First-principles data

crystal; symmetry; system; method; remark; segregation energy (on the site nearest the fault plane, negative if bound, from the side of the polar fault on which the guest's energy is lower) [eV]; segregation energy (on the lowest site near the fault, negative if bound, from the side of the polar fault on which the guest's energy is lower) [eV]
GaN; P63mc, no. 186; germanium at a substitutional nitrogen site at the extrinsic stacking fault on the (0001) plane, charge state -1; HSE06 on r²SCAN geometries; not checked against measurements; -0.043; -0.070